Simulation summary

Y6Au5Sn (Cmmm) | r2SCAN | density of electronic states g(E) within roughly 0.4 eV on either side of the Fermi level 0.612 states/eV per atom
Ag2Mo5 (I4/mmm, tetragonal), point defect Zn(Ag), dopant: Zn, 10% | r2SCAN | lattice parameter a 3.150 angstrom | unit-cell edge length c 22.80 angstrom | atomic volume change ΔΩ/Ω_0 -0.231 %
TiMo (Pmmn), (010) surface, 8.9 Å film | EAM (force field) | surface energy 1.73 J m⁻²
La2Pt6PdB (R-3m), Ga substituting for Pt, 1 in 24 | r2SCAN | lattice parameter a 5.598 angstrom | unit-cell edge length c 20.66 angstrom | average distance from the dopant site to its nearest neighbor 2.263 angstrom | atomic volume change ΔΩ/Ω_0 -0.124 %
Pd4CuIn (C2/m), Zn substituting for Pd (next to 2 Cu, 3 In and 7 Pd), 1 in 24 | HSE06 | density of electronic states g(E) within roughly 0.4 eV on either side of the Fermi level 0.277 states/eV per atom
Al8Mo3 (C2/m, monoclinic), point defect Au(Al) (site 4 of 4), substituted fraction x = 1/24 | TM | density of electronic states g(E) within roughly 0.4 eV on either side of the Fermi level 0.327 states/eV per atom
MgS (P42/mnm), (001) surface, 10.2 Å film | revTPSS | CBM depth below vacuum 2.64 eV
NaLi2CrO4 (I-42m), Mg substituting for Na, 1 in 4 | r2SCAN+rVV10 | substitutional energy -1.15 eV
Nb6VPd (I4/mmm), Ta substituting for V, 1 in 4 | WC | density of electronic states g(E) within roughly 0.4 eV on either side of the Fermi level 1.022 states/eV per atom
face-centered cubic rhodium metal, point defect Zr(Rh), substituted fraction x = 1/27 | SOGGA11 | substitutional energy -2.40 eV
CdHgZn2Te4 (Cm) | PBEsol | theoretical band gap E_g 0.42 eV
SrCa5Se6 (C2/m), Cl substituting for Se (site 1 of 2), 1 in 18 | MACE-MPA-0 (machine-learned potential) | substitutional energy 0.05 eV
Mo5WN3 (P3m1, trigonal), point defect V(Mo)^0 (site 1 of 5), 36-site supercell, all Δμ = 0 relative to the elemental phases | r2SCAN | ΔE_f 2.16 eV
Ga2Ni5Si (I4/mmm, tetragonal) | HSE06 | density of electronic states g(E) within roughly 0.4 eV on either side of the Fermi level 0.324 states/eV per atom
ordered LaZn2Ga0.5Al1.5 (P-4m2, tetragonal), point defect Ga(Zn)^0 (site 3 of 3), calculated in a cell of 30 atoms | PBEsol | density of electronic states g(E) within roughly 0.4 eV on either side of the Fermi level 0.293 states/eV per atom
TaZr2Ge2 (P4/mbm, tetragonal), (100)-oriented surface, t_film = 10.4 Å | HSE06 | density of electronic states g(E) within roughly 0.2 eV on either side of the Fermi level 0.566 states/eV per atom
RhCr (Cmmm, orthorhombic), (100)-oriented surface, t_film = 11.4 Å | vdW-DF-C09 | WF 4.73 eV
ordered Cd0.8Hg0.2S0.8Se0.2 (R3m, rhombohedral), (11-20)-oriented surface, t_film = 4.2 Å | PBEsol | surface energy 0.31 J m⁻²
TaMoS3Te (P2/m), sheet, 1 layer | MS0 (remark: doubtful: it includes the strain energy of another functional's geometry) | E_form -0.74 eV/atom
thorium monoselenide (Pm-3m, cubic), (110)-oriented surface, t_film = 15.3 Å | r2SCAN | density of electronic states g(E) within roughly 0.2 eV on either side of the Fermi level 0.931 states/eV per atom
ordered MgS0.5Te0.5 (R3m, rhombohedral), point defect V(Mg)^0 (next to 3 S and 1 Te), 64-site supercell, all Δμ = 0 relative to the elemental phases | MS0 (remark: doubtful: it includes the strain energy of another functional's geometry) | ΔE_f 4.63 eV
Ga3CoHf3 (C2/m, monoclinic) | PET-OMat-S (machine-learned potential) | Hill shear modulus 59.18 GPa | Young's modulus (Voigt–Reuss–Hill average) 153.7 GPa | Poisson's ratio (Voigt–Reuss–Hill average) 0.298 | speed of sound (longitudinal, polycrystalline) 4.347 km s⁻¹ | v_t (polycrystal) 2.330 km s⁻¹ | Debye temperature (elastic) 298.4 K
AuMgBa, thin (101)-oriented layer, thickness: approx. 12 Å, indexing: ordered cell | BEEF-vdW | density of electronic states g(E) within roughly 0.2 eV on either side of the Fermi level 0.764 states/eV per atom
RuMgBa2O6 (Fm-3m, cubic), point defect Os(Ru), substituted fraction x = 1/4 | HISS (remark: not the ground state) | total magnetic moment per cell 8 μB | largest single-site spin moment (m_max) 1.778 μB
YPdBC (P4/nmm), neutral B vacancy, 32-atom cell, from the pure elements | HSE06 (remark: doubtful: it includes the strain energy of another functional's geometry) | ΔE_f 2.46 eV
hexagonal titanium diboride, (10-11)-oriented surface, t_film = 12.1 Å | r2SCAN | density of electronic states g(E) within roughly 0.2 eV on either side of the Fermi level 0.235 states/eV per atom
Al2Cu3Y (P6/mmm, hexagonal) | PBEsol | density of electronic states g(E) within roughly 0.4 eV on either side of the Fermi level 0.464 states/eV per atom
Ag2Gd (I4/mmm, tetragonal), (101)-oriented surface, t_film = 13.7 Å | r2SCAN | surface energy 1.25 J m⁻²
ordered Cs1.5Rb0.5AgP0.5As0.5 (Pm, monoclinic) | HSE06 | formation energy referenced to the Amm2 phases of Cs4Ag2PAs and Rb4Ag2PAs 2.861 meV per atom
Ag3SbS2Se2 (P1, triclinic) | PBEsol | atomic volume 24.8 A^3/atom
Ni3Co2 (I4/mmm, tetragonal), (110)-oriented surface, t_film = 3.4 Å | EAM (force field) | surface energy 2.88 J m⁻²
distrontium cuprate (Immm, orthorhombic), point defect P(Cu), substituted fraction x = 1/5 | HSE06 (remark: doubtful: it includes the strain energy of another functional's geometry) | substitutional energy -2.31 eV